Simulation summary

[PBEsol] C49-TiSi2, (001) face, 5.4 Å thick film: density of states N(E) averaged over approximately EF ± 0.2 eV = 0.504 states/eV per atom
[r2SCAN] hexagonal diamond Si, (10-11) face, H-terminated 10.3 Å slab: E_vac − E_VBM = 4.76 eV
[r2SCAN] ζ-Nb4C3, neutral carbon vacancy (site 2 of 2), 28-atom host supercell: density of states N(E) averaged over approximately EF ± 0.4 eV = 0.433 states/eV per atom
[PET-OMat-S (machine-learned potential)] tetragonal CoNi2Cu2 (I4/mmm, No. 139): B0 = 177 GPa